Computed values

Mg₂MnNbN₄ [No. 10]
functional: r2SCAN
mean Bader atomic volume of magnesium: 4.6 Å³
mean Bader atomic volume of manganese: 8.0 Å³
mean Bader atomic volume of niobium: 9.6 Å³
mean Bader atomic volume of nitrogen: 13.5 Å³

C₈H₁₁BF₄N₆O₂ [No. 2]
functional: r2SCAN+rVV10
mean Bader atomic volume of carbon: 7.5 Å³
mean Bader atomic volume of hydrogen: 3.5 Å³
mean Bader atomic volume of boron: 1.0 Å³
mean Bader atomic volume of oxygen: 17.0 Å³
mean Bader atomic volume of nitrogen: 14.4 Å³
mean Bader atomic volume of fluorine: 15.4 Å³

GdBr₃·6H₂O [No. 13]
functional: r2SCAN+rVV10
mean Bader atomic volume of gadolinium: 14.6 Å³
mean Bader atomic volume of oxygen: 17.3 Å³
mean Bader atomic volume of hydrogen: 2.2 Å³
mean Bader atomic volume of bromine: 39.6 Å³

Li2Ba4Cd3As6 [Cmcm]
functional: r2SCAN+rVV10
mean Bader atomic volume of lithium: 4.0 Å³
mean Bader atomic volume of barium: 27.3 Å³
mean Bader atomic volume of cadmium: 23.7 Å³
mean Bader atomic volume of arsenic: 35.3 Å³

YTi₂Pd₉ [No. 123]
functional: r2SCAN
mean Bader atomic volume of yttrium: 13.0 Å³
mean Bader atomic volume of titanium: 9.7 Å³
mean Bader atomic volume of palladium: 17.1 Å³

Y₄Pd₁₅Sn [No. 123]
functional: r2SCAN
mean Bader atomic volume of yttrium: 13.2 Å³
mean Bader atomic volume of palladium: 18.0 Å³
mean Bader atomic volume of tin: 15.6 Å³

ScGeNbO₆ [No. 102]
functional: r2SCAN
mean Bader atomic volume of scandium: 8.3 Å³
mean Bader atomic volume of germanium: 6.1 Å³
mean Bader atomic volume of niobium: 9.0 Å³
mean Bader atomic volume of oxygen: 12.6 Å³

Ti5Pd4Zn [Pmmm]
functional: r2SCAN
mean Bader atomic volume of titanium: 11.1 Å³
mean Bader atomic volume of palladium: 20.4 Å³
mean Bader atomic volume of zinc: 17.3 Å³